Calculated properties

* Ga2Al2As3Sb in Cmm2, +2% uniaxial strain along [010]: HSE06 calculated band gap 1.04 eV
* ZrTa2Mg in P4mm: PET-MAD-S 1.6 (machine-learned potential) energy of formation 0.18 eV per atom
* Cd2BaS3 in Immm, on the lattice of BaSr2S3: HSE06 calculated smallest direct gap 1.335 eV
* Na4AuBr2Cl in P2/m: optB88-vdW calculated band gap 2.57 eV
* GeClBr in C2/m, at 2 GPa: LDA volume 23.8 Å³ per atom
* Sc3Na2CsSe6 in Cm: r2SCAN energy of formation -1.77 eV per atom
* Zn2Sr in P6/mmm: BEEF-vdW density of states within about 0.2 eV of the Fermi level 0.739 states/eV per atom, mean Fermi velocity 5.711 10⁵ m/s, Drude plasma energy (mean over directions) 5.712 eV, Drude plasma energy (in the basal plane) 5.983 eV, Drude plasma energy (along c) 5.126 eV, resistivity times mean free path, ρλ (mean over directions) 11.06 10⁻¹⁶ Ω m²
* RuPbTeO6 in P312, -2% biaxial strain in the (0001) plane: SOGGA largest spin moment on one atom 1.377 μB, energy relative to the unstrained cell 9.678 meV/atom, mean in-plane stress, positive in tension -5.381 GPa
* K2Li2ThO4 in C2/m, -1.5% biaxial strain in the (001) plane: PBEsol longest distance from Li to its first shell of neighbours 2.096 Å, strain normal to the (001) plane 0.719 %
* NaMoCl6 in R-3, +3% uniaxial strain along [0001], other dimensions held: OFR2 calculated band gap 0.00 eV
* HgZn2AgMg2 in C2/m, +2.25% biaxial strain in the (001) plane: WC density of states within about 0.2 eV of the Fermi level 0.277 states/eV per atom, mean in-plane stress, positive in tension 3.666 GPa
* PbZrBa2O6 in Fm-3m: r2SCAN+rVV10 energy of formation -2.84 eV per atom